MgZnO$_{2}$(11-20) slab in No. 156, 4.9 Å film by DFT-PBEsol -> mean NN distance 1.908 Å, z$_{max}$ − z$_{min}$ of the slab's atomic positions 3.296 Å, closest atom–atom distance 1.867 Å
CoAgAl$_{2}$(110) slab in No. 123, 8.0 Å film by DFT-PBEsol -> mean NN distance 2.488 Å, z$_{max}$ − z$_{min}$ of the slab's atomic positions 6.207 Å, closest atom–atom distance 2.328 Å
PbSnO$_{2}$ in No. 99, nanosheet, 2 layers by rev-vdW-DF2 -> mean NN distance 2.278 Å, distance between the outermost atomic planes 7.481 Å, average interlayer spacing 5.091 Å
LiAgCl$_{2}$(11-20) slab in No. 166, 5.6 Å film by DFT-PBEsol -> mean NN distance 2.431 Å, z$_{max}$ − z$_{min}$ of the slab's atomic positions 3.759 Å, closest atom–atom distance 2.314 Å